Calculated properties

formula  space group  system  theory  calculated bandgap energy [eV]  expt.
3C-CSi  -  +1% biaxial strain in the (001) plane  GW (G0W0@PBEsol)  2.07  unstrained CSi (3C, F-43m): band gap = 2.4 eV (indirect, low temperature)
Ge₃Si₃VW₂  Cm  -1.5% biaxial strain in the (001) plane  DFT-PBEsol  0.00  -
I₂MgO₆  P3  -1.6% biaxial strain in the (0001) plane  HSE06@PBE  4.53  -
Li₂NaO₂Rb  Pmn2₁  +1.2% uniaxial strain along [001]  PBE0@PBE  3.80  -